the aqueous equilibrium [Mo(NH3)(H2O)5]³⁺ ⇌ [Mo(NH3)(OH)(H2O)4]²⁺ + H⁺ was studied in ωB97M-V/SMD//B3LYP-D4 with no outer waters and a literature proton hydration energy (remark: this method missed its lab check; the method's mean absolute error on like measurements is 4.1 log units), where its pKa at 25 °C equals -1.9 and its standard Gibbs energy of reaction at 25 °C equals -10.6 kJ/mol.
interstitial O at the asymmetric 70° grain boundary (10 -6 -4 1)/(8 -6 -2 -9) in hcp Ru (site ranked 115 of 137 from the most stable by a learned potential, 0.99 solute atoms per nm²) was studied in PBEsol + Landauer transport (remark: the same calculation in r2SCAN missed its lab check on pure metals' clean boundaries), where its specific resistance added to the clean boundary's equals 0.066 fΩ m², its specific resistance equals 0.829 fΩ m², its mean electron reflection probability (incident from the (10 -6 -4 1) grain) equals 53.8 %, its mean electron reflection probability (incident from the (8 -6 -2 -9) grain) equals 59.4 % and its Landauer conductance per area equals 0.6823 ×10¹⁵ S/m².
Within PBEsol + Landauer transport, S substituting for Al at the Σ3 (111)[11̄0] symmetric tilt grain boundary in CsCl-type RuAl (6.49 solute atoms/nm²) (remark: the same calculation in r2SCAN missed its lab check on pure metals' clean boundaries; may not be converged) is found to have a specific resistance added to the clean boundary's of 0.24 fΩ m², a specific resistance of 1.74 fΩ m², a mean electron reflection probability of 70.6 % and a Landauer conductance per area of 0.4065 ×10¹⁵ S/m².
Within RPBE//rev-vdW-DF2, the bond scission of adsorbed IrF₅ that gives IrF₄* and F* on iridium (211) is found to have an activation barrier from the adsorbed reactant of 0.16 eV.